DFT results

1. MoSi₂ (#139), randomly distributed substitutional Mo on Si sites, defect concentration 18% on the Si sublattice, 12.2 per 100 sites overall, FM starting configuration: GGA-PBEsol (remark: a cell changed shape, which a film might not allow; relaxed without spin) typical nearest-neighbor distance d(Mo–Mo) 2.66 Å, typical separation of Mo from its nearest Si neighbour 2.55 Å, typical nearest-neighbor distance d(Si–Si) 2.61 Å
2. NiAl (#221), randomly distributed substitutional Mo on Ni sites, 24% of Ni sites, equivalent to 11.8 per 100 total lattice sites: GGA-PBEsol typical nearest-neighbor distance d(Mo–Mo) 2.68 Å, typical separation of Mo from its nearest Ni neighbour 2.88 Å, typical separation of Mo from its nearest Al neighbour 2.57 Å, typical nearest-neighbor distance d(Ni–Ni) 2.80 Å, typical separation of Ni from its nearest Al neighbour 2.45 Å, typical nearest-neighbor distance d(Al–Al) 2.78 Å